Computed values

With r²SCAN, we obtain for a (210) slab of sodium silver oxide (NaAgO) in I4/mmm a surface energy σ of 0.54 J m-2.